Computed values

r2SCAN predicts that CdZnO2 [#31] has an elastic constant C11 of 166 GPa, an elastic constant C12 of 84.5 GPa, an elastic constant C13 of 105 GPa, an elastic constant C22 of 194 GPa, an elastic constant C23 of 127 GPa and an elastic constant C33 of 130 GPa.
r2SCAN predicts that La3Au4In4 [#71] has an elastic constant C44 of 34.2 GPa, an elastic constant C55 of 18.7 GPa and an elastic constant C66 of 41.8 GPa.
r2SCAN+rVV10 predicts that C4H4N4O2Zn [P21/c] has an elastic constant C11 of 25.5 GPa, an elastic constant C12 of 18.3 GPa, an elastic constant C13 of 10.2 GPa, an elastic constant C22 of 53.0 GPa, an elastic constant C23 of 12.0 GPa and an elastic constant C33 of 27.0 GPa.
r2SCAN predicts that Np(PO4)F [#14] has an elastic constant C44 of 75.5 GPa, an elastic constant C55 of 14.0 GPa, an elastic constant C66 of 42.3 GPa, an elastic constant C15 of -0.7 GPa, an elastic constant C25 of -14.7 GPa and an elastic constant C35 of -19.1 GPa.
r2SCAN+rVV10 predicts that C9H8O [#14] has an elastic constant C44 of 0.4 GPa, an elastic constant C55 of 8.9 GPa, an elastic constant C66 of 3.1 GPa, an elastic constant C15 of 2.6 GPa, an elastic constant C25 of -1.3 GPa and an elastic constant C35 of 10.8 GPa.
r2SCAN gives LaNi5B2 [#71] an elastic constant C11 of 237 GPa, an elastic constant C12 of 140 GPa, an elastic constant C13 of 125 GPa, an elastic constant C22 of 295 GPa, an elastic constant C23 of 102 GPa and an elastic constant C33 of 241 GPa.
r2SCAN gives Sr3Ir4Zn2 [#12] an elastic constant C46 of 9.0 GPa.
r2SCAN gives Hf2Zn [#139] an elastic constant C11 of 196 GPa, an elastic constant C12 of 59.0 GPa, an elastic constant C13 of 97.9 GPa, an elastic constant C33 of 159 GPa, an elastic constant C44 of 111 GPa and an elastic constant C66 of 45.8 GPa.
r2SCAN gives silicon(IV) oxide [#20] an elastic constant C11 of 66.0 GPa, an elastic constant C12 of -6.7 GPa, an elastic constant C13 of -28.4 GPa, an elastic constant C22 of 79.9 GPa, an elastic constant C23 of 27.1 GPa and an elastic constant C33 of 70.6 GPa.
r2SCAN+U predicts that Sr2Co(SeO3)3 [P-1] has an elastic constant C44 of 27.7 GPa, an elastic constant C55 of 31.9 GPa, an elastic constant C66 of 25.5 GPa, an elastic constant C14 of 1.6 GPa, an elastic constant C15 of -1.5 GPa and an elastic constant C16 of -0.6 GPa.
r2SCAN+U predicts that Ce2Ge3O9 [#2] has an elastic constant C11 of 285 GPa, an elastic constant C12 of 93.5 GPa, an elastic constant C13 of 108 GPa, an elastic constant C22 of 204 GPa, an elastic constant C23 of 117 GPa and an elastic constant C33 of 246 GPa.
r2SCAN gives SrAu2O4 [I41/a] an elastic constant C16 of -18.4 GPa.